Computed values

Compound	Symmetry	Functional	Result	measured
monoclinic CoSbF₅	C2/c, No. 15	r2SCAN+U	energy above the convex hull 68 meV/atom; ρ 4.89 g/cm³; formation energy with SOC -2.365 eV atom⁻¹	-
tetragonal Sr₂Ir₄Ga₃Ge	P-4m2, No. 115	r2SCAN	Sr 4d PDOS at EF (states/eV/Sr atom) 0.29; Ir 5d PDOS at EF (states/eV/Ir atom) 0.45; Ga 4s PDOS at EF (states/eV/Ga atom) 0.063; Ga 4p PDOS at EF (states/eV/Ga atom) 0.36; Ge 4s PDOS at EF (states/eV/Ge atom) 0.048; Ge 4p PDOS at EF (states/eV/Ge atom) 0.40	-
La4Y3Mg	P4/mmm	r2SCAN	width of the hyperbolic frequency range 0.00 eV; average interband ε₂ between 800 and 2500 nm 38	-
trigonal Ca₃Mg₂Cu₂As₄	P-3m1, No. 164	r2SCAN	energy separation ΔE to the next valence band 0.00 eV	-
hexagonal Y₃Mg₃Rh₂Ag	P-62m, No. 189	r2SCAN	yttrium electric field gradient (Vzz) 3.97 ×10²¹ V/m²; ηQ(Y) 0.53; magnesium electric field gradient (Vzz) -0.34 ×10²¹ V/m²; ηQ(Mg) 0.54; size of the Mg NMR quadrupolar coupling CQ 1.66 MHz; highest ν_NQR(Mg) 0.473 MHz	-
Na5Ca2Al(PO4)4	Cc	HSE06	calculated E_gap with SO coupling 6.62 eV	-
monoclinic Ba₇Ca₂Mn₃Cr₂O₂₀	C2/m, No. 12	r2SCAN+U	elastic modulus c46 -2.4 GPa	-
tetragonal Sr₂Ni₄GaGe₃	P-4m2, No. 115	r2SCAN	reflectivity (450 nm) 41 %; reflectivity (550 nm) 57 %; reflectivity (633 nm) 64 %; reflectivity (650 nm) 65 %	-
monoclinic C₁₄H₈Cu₂N₆O	C2/c, No. 15	r2SCAN+rVV10	electron effective mass 2.70 m0	-
trigonal ordered LaPt₂Ga₀.₅Al₀.₅	P-3m1, No. 164	r2SCAN	ε2 at 3 eV excluding the intraband (Drude) term 12; ε2 at 5 eV excluding the intraband (Drude) term 6.9	-
monoclinic AcCCl	C2/m, No. 12	r2SCAN+rVV10	average volume per atom 24.8 Å³ per atom	-
Ag8In2Ga3	P2/m	r2SCAN	absorption cross section per unit volume of a small sphere in water from 400 to 700 nm 11 μm²/μm³; absorption cross section per unit volume of a small sphere in water from 700 to 1350 nm 2.5 μm²/μm³	-
LiMgInBr6	P-31c	r2SCAN+rVV10	lithium electric field gradient (Vzz) -0.022 ×10²¹ V/m²; ηQ(Li) 0.00; size of the Li NMR quadrupolar coupling CQ 0.021 MHz; highest ν_NQR(Li) 0.011 MHz; magnesium electric field gradient (Vzz) 0.028 ×10²¹ V/m²; ηQ(Mg) 0.00	-
triclinic C₄H₁₄N₂O₁₀Te₂V₂	P-1, No. 2	r2SCAN+U+rVV10 shifted to the HSE06 gap	refractive index extrapolated to infinite wavelength 1.93; electronic contribution to the dielectric constant 3.71; real part of the complex refractive index at 589 nm 1.98; birefringence in the long-wavelength limit 0.171; optical birefringence at 589 nm 0.197; Abbe's number 23	-
tetragonal ZrRhIrSn	I-4m2, No. 119	r2SCAN	density of states at the Fermi energy including spin-orbit interaction 0.18 per eV per atom	-
cubic Y₄Rh₇As₆	Im-3m, No. 229	r2SCAN	Y 4d PDOS at EF (states/eV/Y atom) 0.26; Rh 4d PDOS at EF (states/eV/Rh atom) 0.56; As 4s PDOS at EF (states/eV/As atom) 0.046; As 4p PDOS at EF (states/eV/As atom) 0.24	-
CeSbOS2	P21/m	r2SCAN+rVV10	net magnetic moment μ 0.16 μ_B/atom	-
monoclinic CaAuScTe₃	P2₁/m, No. 11	r2SCAN+rVV10 shifted to the HSE06 gap	refractive index extrapolated to infinite wavelength 3.40; electronic contribution to the dielectric constant 11.5; real part of the complex refractive index at 589 nm 4.03; birefringence in the long-wavelength limit 0.335; optical birefringence at 589 nm 0.266; direct optical absorption onset E_onset at 1 μm⁻¹ 0.63 eV	-
triclinic AgSb	P-1, No. 2	r2SCAN	ε2 at 3 eV excluding the intraband (Drude) term 16; ε2 at 5 eV excluding the intraband (Drude) term 5.3	-
triclinic Sb₂S₃ (antimony(III) sulfide)	P-1, No. 2	HSE06	calculated band gap Eg 2.44 eV	Sb2S3 (antimonite, Pnma): band gap = 1.7 eV
monoclinic CePSe	C2/m, No. 12	r2SCAN	net magnetic moment μ 0.33 μ_B/atom	-
monoclinic Sr₂GaSnN	P2₁/m, No. 11	r2SCAN+rVV10	ε2 at 0.5 eV excluding the intraband (Drude) term 0.01; ε2 at 0.75 eV excluding the intraband (Drude) term 0.06; ε2 at 1 eV excluding the intraband (Drude) term 1.7; ε2 at 1.25 eV excluding the intraband (Drude) term 11; ε2 at 1.5 eV excluding the intraband (Drude) term 14; ε2 at 2 eV excluding the intraband (Drude) term 8.9	-
tetragonal WFe₅Al₄	P4/mmm, No. 123	r2SCAN	density of states at the Fermi energy including spin-orbit interaction 0.52 per eV per atom; cohesive energy per atom with spin-orbit coupling (SOC) 4.63 eV atom⁻¹	-
orthorhombic MnNi₃Al₄	Pmmm, No. 47	r2SCAN	manganese electric field gradient (Vzz) 2.05 ×10²¹ V/m²; ηQ(Mn) 0.90; size of the Mn NMR quadrupolar coupling CQ 16.4 MHz; highest ν_NQR(Mn) 4.40 MHz	-
tetragonal SrMgNiGe₂	I-4m2, No. 119	r2SCAN	absorption cross section per unit volume of a small sphere in water from 400 to 700 nm 18 μm²/μm³; absorption cross section per unit volume of a small sphere in water from 700 to 1350 nm 10 μm²/μm³	-
triclinic C₁₀H₁₃NO	P1, No. 1	r2SCAN+rVV10	electron DOS mass mde 3.6 m0; conduction-band effective DOS at 300 K 1.7e+20 cm^-3; energy separation between the two lowest conduction bands 0.09 eV; hole effective mass 7.6 m0; hole DOS effective mass 6.5 m0; Nv at 300 K 4.1e+20 cm^-3	-
hexagonal YbNi₂Zn₃	P6/mmm, No. 191	r2SCAN	ε2 at 3 eV excluding the intraband (Drude) term 12; ε2 at 5 eV excluding the intraband (Drude) term 4.0	-
RbHg2InS4	I222	r2SCAN+rVV10 shifted to the HSE06 gap	refractive index na at 589 nm 2.61; nb(589 nm) 2.46; refractive index along the c axis at 589 nm 2.17	-
monoclinic GdGaGe₂O₇	P2₁/c, No. 14	r2SCAN	electron DOS mass mde 0.25 m0; conduction-band effective DOS at 300 K 3.1e+18 cm^-3; gap to the next-higher conduction band in the same spin channel 0.99 eV; absolute energy difference between the majority- and minority-spin conduction band edges 0.06 eV; hole effective mass 5.2 m0; hole DOS effective mass 6.5 m0	-
monoclinic Y₆AuTe₅	C2/m, No. 12	r2SCAN+rVV10	bare Drude plasma energy 2.39 eV; smallest principal value of unscreened ħω_p 2.25 eV; lowest bulk plasmon energy 15.44 eV; αs (opaque sample) 61 %; T_lum (film thickness 10 nm) 56 %; width of the hyperbolic frequency range 0.00 eV	-
orthorhombic AuScSnS₃	Pnma, No. 62	r2SCAN	average net Bader charge per Au atom -0.01 e; average net Bader charge per Sc atom 1.88 e; average net Bader charge per Sn atom 1.16 e; average net Bader charge per S atom -1.01 e	-
monoclinic Sm₄N₂S₃	C2/m, No. 12	r2SCAN	nitrogen electric field gradient (Vzz) -1.82 ×10²¹ V/m²; ηQ(N) 0.12; size of the N NMR quadrupolar coupling CQ 0.901 MHz; highest ν_NQR(N) 0.703 MHz	-